DFT results

aqueous half-reaction [TiF2(OH)3(H2O)]⁻ + H⁺ + e⁻ → [TiF2(OH)2(H2O)2]⁻ | ωB97M-V/SMD//B3LYP-D4 with 12 explicit outer waters (remark: the method's mean absolute error on like measurements is 0.19 V) | standard reduction potential vs SHE: -0.04 V
the Si-terminated fluorite CoSi2(111) / 4 atomic planes of hcp Ti(0001) / Si-terminated fluorite CoSi2(111) junction, listed from the bottom up, matched at 7:12:7 surface cells, strained by up to 1.5%, each crystal's close-packed rows turned from the last one's by 11° then 11°, the two leads aligned | r2SCAN + Landauer transport (remark: this method missed its lab check on sharp joins of pure metals; an idealized interface; a layer is distorted or partly rebuilt) | specific resistance of one spin channel alone (spin up): 9.27 fΩ m² | specific resistance of one spin channel alone (spin down): 9.39 fΩ m²
a-In–Ga–Zn–O with cation ratio In:Ga:Zn = 1:1:4, O atom (bonded to 2 In and 2 Zn; 3.14 Å from the defect) at interstitial H (charge -1; as H on metal; nearest metals Zn at 1.6 Å, Zn at 1.7 Å, In at 2.9 Å, In at 2.9 Å and Zn at 3.0 Å) | r2SCAN meta-GGA (remark: not checked against measurements; a learned potential made the glass; usually not the lowest form at this charge; without the cell's charged background, about 0.2 eV higher per unit of positive charge; with the core hole its sign may differ) | initial-state O 1s binding-energy shift (relative to its element's mean in the defect-free film): -0.21 eV | initial-state O 1s binding-energy shift (relative to the same atom without the defect): 0.01 eV
monoclinic hafnia, Be_Hf, charge -1, spin 1/2, about C1 symmetry, nucleus: O with 3 Hf at 2.05 to 2.10 Å, 2.83 Å from the atom with the most spin | r2SCAN on HSE06 geometries (remark: this charge is never the stable one; in a test radical the isotropic part was over 25% off the all-electron value) | isotropic ¹⁷O hyperfine coupling a: -4.91 MHz | axial ¹⁷O hyperfine coupling b (A∥ = a + 2b): -3.28 MHz